| Compound | Symmetry | System | Theory | Remark | Surface energy σ [J m-2] |
|---|---|---|---|---|---|
| W₆Ag(100) surface | C2/m | 9.4 Å thick layer | HSE06 | doubtful: it includes the strain energy of another functional's geometry | 3.6 |
| Nb₈Ir(100) surface | I4/mmm | 19.4 Å thick layer | r2SCAN | - | 2.9 |
| BaMnP(100) surface | P4/nmm | 7.5 Å thick layer | HSE03 | doubtful: it includes the strain energy of another functional's geometry | 0.7 |
| In₂PAs(010) surface | Pmc2₁ | 21.9 Å thick layer | PBEsol | - | 0.5 |
| CsBr₃(112̄0) surface | R3̄m | 6.4 Å thick layer | r²SCAN+D3(BJ)-ATM+SOC | doubtful: it includes the strain energy of another functional's geometry | 0.1 |
| RbKC₂(010) surface | Pnma | 8.6 Å thick layer | HSE06 | - | 0.3 |
| AgBiF₄(101) surface | P4/mmm | 13.0 Å thick layer | LAK | doubtful: it includes the strain energy of another functional's geometry | 0.4 |
| NbAu₂Ag(112̄0) surface | R3m | 5.8 Å thick layer | r2SCAN | - | 1.3 |
| MoNi₅(100) surface | Cmmm | 3.6 Å thick layer | SCAN+rVV10 | doubtful: it includes the strain energy of another functional's geometry | 2.9 |
| PtAu(101̄0) surface | P6₃/mmc | 9.7 Å thick layer | HSE06 | doubtful: it includes the strain energy of another functional's geometry | 1.1 |
| Na₅GaGe₂(001) surface | P2₁/m | 8.1 Å thick layer | r²SCAN+SOC | doubtful: it includes the strain energy of another functional's geometry | 0.3 |
| HfSn2GeO8 | Cmmm | (010) surface, 10.0 Å film | r2SCAN | - | 1.3 |